DFT results

We ran LDA on a (110)-oriented Zr4Ag surface [I4/m, No. 87] (t_film = 15.1 Å) and found that its work function is 2.93 eV.
We ran BEEF-vdW on Au substituting for Mo in MgMoN2 [P63/mmc] (1 in 8) (remark: doubtful) and found that its total spin magnetic moment of the cell is 0.249 μB and its maximum local spin moment is 0.058 μB.
We ran r²SCAN on RhPd7 [Fm-3m, No. 225] and found that its lattice constant a is 7.786 angstrom.
When the (010) surface of AlNbO4 [C2/c] (10.1 Å film) is calculated with GGA-PBEsol, the γ_surf is 1.73 J m⁻².
When Nb substituting for Zr (3-fold site) in Zr3GeN2 [P63/mmc] (1 in 18) is calculated with r²SCAN, the substitutional energy is 1.05 eV.
When a (100)-oriented V4WRu surface [Cmmm, No. 65] (t_film = 10.5 Å) is calculated with optB88-vdW, the mean density of states in a window of roughly ±0.2 eV centred on E_F is 0.896 states/eV per atom.
We ran r2SCAN50 on substitutional bismuth on the antimony site in InSb (1 in every 16 substituted) and found that its computed largest gap near E_F is 2.280 eV and its computed energy separation between the highest filled and lowest empty states is 2.280 eV. Experimentally, undoped InSb (cubic, F-43m) has a band gap of 0.18 eV (300 K).
When a (100)-oriented HgTl4S2 surface [P-1, No. 2] (t_film = 15.5 Å) is calculated with r2SCAN+SOC (remark: doubtful: it includes the strain energy of another functional's geometry), the γ_surf is 0.19 J m⁻².
When a (110) film of RuPtP (about 8 Å thick, with Ni for the outermost Pt) is calculated with HISS+SOC, the mean density of states in a window of roughly ±0.2 eV centred on E_F is 0.394 states/eV per atom.
We ran HSE06 on a (100)-oriented Ag5F3Br2 surface [C2/m, No. 12] (t_film = 20.6 Å) and found that its computed bandgap energy is 1.13 eV.
We ran r²SCAN on a (110)-oriented HfTi2AlN surface [Cmcm, No. 63] (t_film = 6.0 Å) and found that its mean nearest-neighbor separation is 2.175 angstrom, its vertical distance between the film's topmost and bottommost nuclei is 4.678 angstrom and its shortest interatomic distance is 1.922 angstrom.
We ran r2SCAN+SOC on substitutional phosphorus on the nitrogen site (next to 4 Hf) in LaCuHf2N4 [Cmcm, No. 63] (1 in every 16 substituted) (remark: doubtful: it includes the strain energy of another functional's geometry) and found that its substitutional energy is 1.81 eV.
We ran BEEF-vdW on a (110)-oriented ScHfIrCo surface [F-43m, No. 216] (t_film = 9.0 Å) and found that its work function is 4.27 eV.
When a (001)-oriented SrLaCo surface [Cmcm, No. 63] (t_film = 3.9 Å) is calculated with HSE06, the work function is 2.37 eV.
We ran HSE06 on a neutral Sc vacancy in ScHfN2 [R-3m] (28-atom cell, from the pure elements) (remark: doubtful: it includes the strain energy of another functional's geometry) and found that its E_f is 3.61 eV.
When a neutral Pd vacancy (site 1 of 3) in Ba2MgPd4Sb3 [P-4m2] (40-atom cell) is calculated with r²SCAN, the mean density of states in a window of roughly ±0.4 eV centred on E_F is 0.449 states/eV per atom.
When substitutional indium on the germanium site (next to 3 Ge, 5 Mo and 2 Si) in Mo3Ge4Si2 [C2/m, No. 12] (1 in every 12 substituted) is calculated with r²SCAN, the lattice constant a is 8.787 angstrom, the b lattice parameter is 3.286 angstrom, the c is 9.903 angstrom, the mean dopant-site bond length (CN = 10) is 2.770 angstrom and the volume change per atom is 1.758 %.
We ran HSE06 on Mg5CdSe6 [C2/m] and found that its formation energy is -1.26 eV/atom.
When a (110) slab of Ti2NbSb (approximately 10 Å thick, indexed in the unit cell of the ordered structure) is calculated with WC, the mean density of states in a window of roughly ±0.2 eV centred on E_F is 0.965 states/eV per atom.
When SrMg2Rh2 [I4/mmm] is calculated with SevenNet-0 (machine-learned potential), the C44 is 18.54 GPa and the Voigt-Reuss-Hill Poisson ratio ν_VRH is 0.393.
When a (100)-oriented AuCu2In4 surface [C2/m, No. 12] (t_film = 3.6 Å) is calculated with HISS, the computed bandgap energy is 0.00 eV.
When HfBi2Sb [Cmc21, No. 36] is calculated with PET-OMat-S (machine-learned potential), the shear sound speed (polycrystalline) is 1.611 km/s and the Debye temperature from elastic constants is 178.5 K.
We ran LDA on Nb4Fe2NiPtSn4 [I-4, No. 82] and found that its mean atomic volume is 17.6 Å3/atom.
We ran r2SCAN+D3(BJ)-ATM+SOC on substitutional hafnium on the scandium site in ScAg2Sb [P4/mmm, No. 123] (1 in every 8 substituted) and found that its mean density of states in a window of roughly ±0.4 eV centred on E_F is 0.290 states/eV per atom.
When substitutional germanium on the tin site (site 1 of 3) in La2Pd3ZnSn4 [C222, No. 21] (1 in every 12 substituted) is calculated with r²SCAN, the mean density of states in a window of roughly ±0.4 eV centred on E_F is 0.416 states/eV per atom.
We ran rev-vdW-DF2 on Ge4BiSb3S4Te6 [Cm, No. 8] and found that its mean atomic volume is 27.9 Å3/atom.
When substitutional lithium on the silver site (site 3 of 5) in PdAg5Sn2 [P3m1, No. 156] (x_Li = 5%) is calculated with GGA-PBEsol (remark: doubtful: differences from other cells or methods may come from unequal k-meshes, smearings or other settings), the mean density of states in a window of roughly ±0.4 eV centred on E_F is 0.335 states/eV per atom.
We ran GGA-PBEsol on a (010)-oriented LaCuO3 surface [Pbcm, No. 57] (t_film = 6.3 Å) and found that its γ_surf is 0.98 J m⁻².
When MnNiSn4 [I422, No. 97] is calculated with GGA-PBEsol, the mean density of states in a window of roughly ±0.4 eV centred on E_F is 0.644 states/eV per atom, the spin polarization around the Fermi energy is -26.46 %, the maximum local spin moment is 2.210 μB and the energy of mixing ΔE_mix (reference states: NiSn2 and MnSn2, both in space group I4/mcm) is 11.58 meV/atom.
We ran OFR2 on Sn2Te3 [C2/m] and found that its mean density of states in a window of roughly ±0.4 eV centred on E_F is 0.500 states/eV per atom.
When Ru2PtNiAl4 [R-3m] is calculated with GGA-PBEsol, the formation energy is -0.78 eV/atom.
When Pt4NiCu4 [I4/mmm, No. 139] is calculated with r²SCAN, the mean atomic volume is 13.2 Å3/atom.